Simulation summary

amorphous SiO₂ with 4.1 OH/nm², reaction O-H* + HfCp(OMe)3 → O-Hf(C5H5)(OMe)2* + MeOH (HfCp(OMe)3 = (cyclopentadienyl)trimethoxohafnium) at a full inhibitor layer of acetic acid (bound by AcOH + OH* → C2H3O2* + H2O; 3.4 per nm²), less one molecule per cell,, 1.45 nm² supercell; HSE06-D3(BJ)//r2SCAN+rVV10 (remark: not checked against measurements; one patch of a glass that a learned potential made; the slab has a lower form); E_TS relative to the separated reactants -0.63 eV; ΔE‡ (from the adsorbed state) 0.41 eV; shift of the transition-state energy by the inhibitor, inhibited less uninhibited surface, each at its best site 0.54 eV; reaction energy from the separated reactants to the adsorbed products -1.26 eV; overall energy change of reaction from isolated reactants to isolated products -0.85 eV